DFT results

YOI, N substituting for O in a sheet, 1 in 8 by PBEsol (remark: doubtful) -> net spin moment of the cell 0.332 μB, largest spin moment on one atom 0.049 μB
HgCdS2 [Cm], Cu substituting for Cd (site 2 of 3), 1 in 9 by PBE (remark: doubtful) -> net spin moment of the cell 0.252 μB, largest spin moment on one atom 0.088 μB
wurtzite MgTe, neutral V_Mg defect, 36-atom simulation cell, -0.5% equibiaxial strain parallel to (0001) by r2SCAN -> net spin moment of the cell 2 μB, largest spin moment on one atom 0.226 μB
Ga2Al4PAs5 [P3m1, no. 156], Be_Al defect (site 1 of 4), doped with 25% beryllium by r2SCAN+D3(BJ) (remark: doubtful) -> net spin moment of the cell 0.000 μB, largest spin moment on one atom 0.000 μB
ordered In0.5Ga0.5Sb [P3m1, no. 156], neutral Sb_In defect, supercell size: 36 atoms by PBEsol (remark: doubtful) -> net spin moment of the cell 0.239 μB, largest spin moment on one atom 0.029 μB
Cu2AlGaS4 [P-3m1, no. 164], neutral V_Ga defect, supercell size: 32 atoms by PBE (remark: doubtful) -> net spin moment of the cell 0.311 μB, largest spin moment on one atom 0.019 μB
MgZn4O5 [R3m], neutral Zn vacancy (site 2 of 4), 30-atom cell by PBEsol (remark: doubtful: the moment doesn't fit the electron count, so bands are partly filled on this k-mesh) -> net spin moment of the cell 1.752 μB, largest spin moment on one atom 0.297 μB
ilmenite CdSnO3, neutral V_Sn defect, supercell size: 40 atoms by LDA -> net spin moment of the cell 4 μB, largest spin moment on one atom 0.411 μB